Calculations on Sn in an interstitial position in titanium silicocarbide (space group P6₃/mmc, #194) with RPBE on r2SCAN geometries (remark: not checked against measurements; it pushes an atom of Si off its site) yield an E_sol(Sn) vs. bulk Sn of 1.61 eV.
Calculations on an O atom (neighbours Ga at 1.85 Å (which has 4 O), In at 2.03 Å (4 O), In at 2.18 Å (5 O); 2.21 Å from the defect) at an O vacancy (charge +2; the missing O was bonded to 3 In and 1 Ga; nearest metals In at 2.2 Å, In at 2.3 Å, In at 2.5 Å, Ga at 2.6 Å and Ga at 3.1 Å) in amorphous multicomponent oxide with In, Ga and Zn cations in a mole ratio of 2:1:3 with r2SCAN with half a core hole (remark: such values missed their lab check; a learned potential made the glass) yield a change in oxygen K-edge X-ray absorption onset energy from that of the same atom without the defect of 0.13 eV and an O K-edge absorption centroid shift relative to the same atom without the defect of 0.06 eV.
Calculations on Li on Al's site next to a vacancy of N in wurtzite AlN (space group P63mc) (charge -2, spin 1/2, about Cs symmetry, nucleus: N with 3 Al at 1.83 Å and 1 Li at 2.02 Å, 4.87 Å from the atom with the most spin) with DFT-HSE06 yield a PAW-sphere p spin population of the atom of 0.003 electrons.
Calculations on *CH₃CH₂CHC → *CH₃CHCHC + *H on the Co/Si-terminated CoSi₂(110) facet with r2SCAN+rVV10//rev-vdW-DF2 (remark: the same calculation in rev-vdW-DF2 missed its lab check) yield an energy barrier for the surface reaction from the adsorbed initial state of 0.68 eV.
With HISS, we obtain for a Si dangling bond (backed by three C) with N in place of the Si near the interface of SiO2 on the polar faces of 4H-SiC (model 3) (0.7 Å into the 4H-SiC from interface 1, the Si face, (0001), of 4H-SiC against SiO2) (remark: one site in one model; shallow levels aren't counted) a q(EF = E_VBM), 4H-SiC of 1 e and a thermodynamically stable charge state with the Fermi level at the 4H-SiC CBM of -1 e.
With transition-state theory on RPBE with r2SCAN+rVV10's prefactor, we obtain for a single Cu adatom on Al(111) with Zr in a quarter of its top layer (remark: not checked against measurements; the adatom is metastable, as it's lower once it enters or rearranges the surface; the added element's arrangement is assumed) a jump rate per path along the easiest diffusion direction at 25 °C of 1.1e+11 s⁻¹.
Calculations on K in an interstitial position in ordered Mg₀.₁₂₅Zn₀.₈₇₅Se (space group F4̄3m, #216) (ordered phase of the alloy) with DD-RSH-CAM + a hydrogenic model with r2SCAN's band mass (remark: a lower state may be missing; this method missed its lab check) yield a (0/1+) donor level above the valence band of 3.18 eV and a (0/1+) donor level below the conduction band of 0.02 eV.
With DD-PBE0 on HSE06 geometries, we obtain for a substitutional Au impurity at the Si site in 3C-silicon carbide (space group F4̄3m, #216) (3C polytype, charge +2, spin 1/2, about C3v symmetry, nucleus: C with 3 Si at 1.88 to 1.91 Å and 1 Au at 2.09 Å, 3.45 Å from the atom with the most spin, mean of 3 alike) a ¹³C isotropic hyperfine parameter a_iso of 2.77 MHz, a dipolar part of the ¹³C hyperfine interaction, (A∥ − A_iso)/2 of 7.31 MHz and a net unpaired spin inside the atomic Voronoi polyhedron of 0.062 electrons.
Calculations on the splitting of adsorbed MoBr₃ into adsorbed MoBr₂ and one bromine adatom on Si-terminated Mo₃Si(110) with silicon predeposited at an areal density of 17.7 atoms/nm² (surface cell area 1.35 nm²) with rev-vdW-DF2 (remark: this method missed its lab check on clean surfaces' barriers; the surface itself rearranges; the search may have missed a lower arrangement of the layer) yield a reverse barrier referenced to the products adsorbed separately of 0.46 eV and a change in transition-state energy from the clean surface, with both energies relative to the gas of 0.22 eV.
Calculations on the band of the Si-O stretch of OH bonded to Si (mixed with the motion of the slab's own bonds; 3 modes per cell) at the reacting site after the step O-H* + HfI4 → O-HfI3* + HI on α-cristobalite SiO₂(101) surface with 4.9 single silanol groups per nm² (cell area 1.6 nm²) with HSE06-D3(BJ) (remark: the product may have lower forms) yield an average length of the bonds undergoing the stretching vibration of 1.617 Å.
Calculations on a single Zn adatom on bare MgO(100) with rev-vdW-DF2 (remark: the same calculation in r2SCAN+rVV10 missed its lab check on barriers) yield a minimum activation energy for surface diffusion by hopping of 0.007 eV.
With r2SCAN+rVV10 on rescaled rev-vdW-DF2 geometries, we obtain for W in place of one Ti atom 3.1 Å below the Si/Ti-terminated TiSi(210) surface (axes b < c < a) (remark: the same calculation in rev-vdW-DF2 missed its lab check on pure metals) an E_f(W_Ti) with respect to solid W and Ti of 1.33 eV and a ΔE_seg (this site minus the equivalent site at 5.1 Å depth) of -0.12 eV.
Calculations on the band of the Hf-Cl stretch of Cl bonded to Hf (mixed with the Zn-S stretch of SH bonded to Hf and Zn; one mode per cell) at the reacting site after the step S-H* + HfCl4 → S-HfCl3* + HCl on zinc-blende ZnS(110), with one H2S for each top Zn, a third of them split into SH and H (1.2 nm² cell) with DFT-PBEsol (remark: the product may have lower forms) yield a vibrational frequency in the harmonic approximation of 312 cm-1.
With HSE06 on r2SCAN geometries, we obtain for an In atom (bonded to 5 O; 3.98 Å from the defect) at an O vacancy (charge +2; the missing O was bonded to 2 In and 1 Ga; nearest metals In at 2.2 Å, Ga at 2.8 Å, In at 3.0 Å, Zn at 3.2 Å and Ga at 3.3 Å) in amorphous multicomponent oxide with In, Ga and Zn cations in a mole ratio of 1:3:2 (remark: such values missed their lab check, which had only other elements; a learned potential made the glass) a ¹¹⁵In quadrupole coupling C_Q (eQV_zz/h) of 268 MHz.
With LAK on r2SCAN geometries, we obtain for an In atom (bonded to 5 O; 3.96 Å from the defect) at an O vacancy holding one H (charge -1; as H on metal; the missing O was bonded to 4 In; nearest metals In at 1.9 Å, In at 2.2 Å, In at 2.4 Å, In at 2.4 Å and In at 3.4 Å) in am-In₂O₃ (remark: such values missed their lab check, which had only other elements; a learned potential made the glass; it may ionize in a larger cell; metals trap two of the electrons, and in HSE06 such forms are almost never as stable as charge +1; includes a lasting rearrangement of the glass) a ¹¹⁵In quadrupole coupling C_Q (eQV_zz/h) of -252 MHz.
With PBEsol on r2SCAN geometries, we obtain for Cr interstitial migration in nickel monosilicide (space group Pnma, #62) (short axis b, intermediate axis a, long axis c) a m_Cr, lowest-energy state of 0.38 μ_B.
Calculations on an I atom (bonded to Hf, and to Hf of the surface; I-Hf 2.93 Å, I-surface Hf 3.18 Å) of intact adsorbed HfI4 on bare monoclinic-phase HfO₂ (1̄11) substrate (at a coverage of 0.76/nm²) with r2SCAN ΔSCF on r2SCAN+rVV10 geometries (remark: not checked against measurements) yield a chemical shift ΔEb of the iodine 3d5/2 binding energy relative to iodine bonded to hafnium in HfI₄ vapour of -2.11 eV, an I 3d5/2 CLS in the initial-state approximation, relative to I bonded to Hf in isolated HfI₄ molecules of -1.07 eV and a final-state effect on the I 3d5/2 core-electron binding energy shift from I bonded to Hf in gaseous HfI₄ of -1.04 eV.
With LDA on r2SCAN+rVV10 geometries, we obtain for a shorted capacitor of polar (Pca21) Hf0.5Zr0.5O2 (111) between Ir(111) electrodes (6 cation planes thick, ordered alloy, fcc Ir strained to fit the film, abrupt single-domain model, polarization counted from cubic fluorite, polarized from bottom to top, with one O vacancy just under cation plane 6 from the bottom (by its place in the cubic fluorite), on a site that is fourfold in the bulk, one per 45 Å², neutral cell) (remark: not checked against measurements) an uncorrected vacancy formation energy referenced to O₂ at 0 K of 5.44 eV.
Calculations on an O atom (bonded to 2 Ga; to 3 Ga without the defect; 1.83 Å from the defect) at interstitial H (charge +1; as a hydroxyl; nearest metals Ga at 2.4 Å, Ga at 2.5 Å, Ga at 2.7 Å, Ga at 3.1 Å and Ga at 3.4 Å) in amorphous gallium zinc oxide with an atomic Ga:Zn ratio of 5:1 with LAK on r2SCAN geometries (remark: such values missed their lab check; a learned potential made the glass; includes a lasting rearrangement of the glass; the sign means little, as η is near 1) yield an electric quadrupole coupling constant C_Q of the O-17 nucleus of -4.82 MHz.
Calculations on the aqueous cleavage of the Si-N bond of Si(SiH3)3-NHSiH3 (a cluster model of silicon-rich nitride) by water (helped by H3PO4) (explicit solvation by 3 extra waters, 1 molar etchant, direct channel, not via an adduct) with r2SCAN-D4/SMD//B3LYP-D4 (remark: this method missed its lab check) yield a Gibbs free energy of the reactant complex relative to the separated reactants at 25 °C of 33.1 kJ mol⁻¹, a free energy of activation (ΔG‡) measured from the separate reactants for Si-N bond rupture accompanied by Si-O bond formation and hydrogen transfer at 25 °C of 43.7 kJ mol⁻¹ and a relative free energy of the product complex (PC) at 25 °C, with the sum of the isolated reactants set to zero of -19.5 kJ mol⁻¹.
With rev-vdW-DF2, we obtain for Ni(CH3N(CH2)CH2CH2N(CH3)CH3)Cl2 adsorbed on Al-terminated NiAl(100) a shortest Ni–Al bond length between adsorbate and surface of 2.37 Å, a minimum Ni-Ni bond length between adsorbate and surface of 2.77 Å, a shortest C–Al bond length between adsorbate and surface of 2.04 Å, a shortest N–Al bond length between adsorbate and surface of 2.14 Å, a shortest Cl–Al bond length between adsorbate and surface of 2.25 Å and a d_max(C-N) within the adsorbate of 1.53 Å.
Calculations on a substitutional Si impurity at the Ga site in luzonite Ga₀.₇₅Al₀.₂₅As (ordered structure, atoms exchanged with the bulk elements) with DFT-HSE06 (remark: not checked against measurements) yield an energy of defect formation with the Fermi level at the gap centre of 1.00 eV, a stable charge state q at midgap EF of 1 e and an E_f(q = +1, EF = E_VBM) of 0.17 eV.
Calculations on Al(CH3CH(CH2)CH3)2(dmap) adsorbed on Al/Cu-terminated η2-CuAl(001) (axes b < c < a) (dmap: 1-dimethylamino-2-propoxide) with rev-vdW-DF2 (remark: this method missed its lab check on binding energies) yield a G_ads (harmonic), 10 Pa, 200 °C of -0.73 eV, a G_ads (harmonic), 10 Pa, 300 °C of -0.41 eV and a G_ads (harmonic), 10 Pa, 400 °C of -0.10 eV.
Calculations on the reaction Cu(P(CH3)3)(acac)* → Cu(P(CH3)3)* + acac* on Al-terminated θ-CuAl2(001) precovered with 10.9 Al per nm² (1.83 nm² cell, acac: acetylacetonate) with RPBE//rev-vdW-DF2 (remark: the surface itself rearranges; an adsorbed state may be short-lived; it may split as it lands; the saddle has no imaginary mode on a rigid slab; an earlier saddle may be higher) yield an energy barrier for the surface reaction from the adsorbed initial state of 0.10 eV.
Calculations on an Ga atom dissolved interstitially in amorphous TiO₂ (defect charge +3, energetically preferred site of each cell, arithmetic mean over cells) with DFT-r2SCAN (remark: a learned potential made the glass) yield an atoms-in-molecules (AIM) charge on Ga of 2.01 e and a total magnetic moment of 0.0 μ_B.
With ωB97M-V/SMD//B3LYP-D4, we obtain for the aqueous cleavage of the Si-O bond of SiF3-OSi(OH)3 (a cluster model of SiO2) by acid hydrolysis with H3O⁺ (1 further explicit water, etchant at 1 mol/L, an alternative to the lowest path found, associative path) (remark: this method missed its lab check; with so few waters the barrier may be far off) an overall free-energy barrier ΔG‡ (25 °C, largest climb from the reactants or any earlier minimum) of 105.2 kJ mol⁻¹.
Calculations on a Zn atom (bonded to 4 O; 2.42 Å from the defect) at interstitial H (charge -1; as a hydroxyl; nearest metals Zn at 2.3 Å, Zn at 2.4 Å, Ga at 2.6 Å, Zn at 2.6 Å and In at 3.0 Å) in amorphous multicomponent oxide with In, Ga and Zn cations in a mole ratio of 1:3:6 with DFT-r2SCAN (remark: not checked against measurements; a learned potential made the glass; metals trap two of the electrons, and in HSE06 such forms are almost never as stable as charge +1; includes a lasting rearrangement of the glass; without the cell's charged background, about 0.2 eV higher per unit of positive charge; with the core hole its sign may differ) yield a ΔEB(Zn 1s, initial state) with respect to the pristine-film Zn average of 0.26 eV and a ΔEB(Zn 1s, initial state) with respect to the same site in the defect-free cell of -0.44 eV.
Calculations on AlMe2(OiPr) adsorbed on amorphous Al2O3 with 7.2 F per nm² (intact molecule, surface coverage 0.90 nm^-2) with HSE06-D3//r2SCAN+rVV10 (remark: not checked against measurements; one small patch, and a learned potential made the glass; counts from the monomer, though the vapour can be largely dimers; the surface is metastable, as it has a lower form; a bond of the surface opens) yield an electronic adsorption energy ΔE_ads, exothermic negative of -2.81 eV.
With DFT-r2SCAN, we obtain for a missing As atom near the Al₂O₃/In₀.₅Ga₀.₅As(001) interface, As-terminated on the In₀.₅Ga₀.₅As side (3.8 Å from interface 1 toward the In₀.₅Ga₀.₅As bulk, top As-terminated (001) In₀.₅Ga₀.₅As/Al₂O₃ boundary, bonds to 2 Ga + 2 In) (remark: one site in one model; a metastable level in HSE06; includes a wider rearrangement of the stack; not converged with the cell's size; the same calculation in HSE06 missed its lab check) an ε(0/-1) − E_VBM, In₀.₅Ga₀.₅As of 0.18 eV.
Calculations on isolated germanium adatom on an unsupported 2H-MoTe₂ monolayer with DFT-HSE06 (remark: such sites, shapes and spins missed their lab check) yield a total magnetic moment (spin only) in charge state +2 of 0.0 μ_B, a minimum Ge–Te distance for defect charge +2 of 2.69 Å, a height of the Ge atom above the outermost atomic plane (q = +2) of 1.54 Å, a Bader charge on Ge (q = +2) of 0.56 e, a total magnetic moment (spin only) in charge state +1 of 1 μ_B and a minimum Ge–Te distance for defect charge +1 of 2.76 Å.
With DD-PBE0, we obtain for a-InGaZnO (In:Ga:Zn = 2:3:1) with one O atom replaced by Cl (O site originally coordinated by two Ga at 1.85 and 2.02 Å and one In at 2.09 Å) (remark: a learned potential made the glass; not checked against measurements; one site in one model) a Fermi level, counted upwards from the conduction band minimum, at which the ion takes two electrons and parts into a neutral O vacancy and a distant ion (charge +1) of 0.07 eV.
With rev-vdW-DF2, we obtain for the reaction TiF4(g) + 3 SiH4(g) → TiSi2(s) + SiF4(g) + 6 H2(g) (remark: this method missed its lab check, putting depositions too far uphill) a ΔE_elec of reaction of -1.53 eV, a reaction Gibbs energy at 200 °C with all gaseous species at partial pressures of 1 bar of -2.93 eV, a reaction Gibbs energy at 300 °C with all gaseous species at partial pressures of 1 bar of -3.19 eV and a reaction Gibbs energy at 400 °C with all gaseous species at partial pressures of 1 bar of -3.46 eV.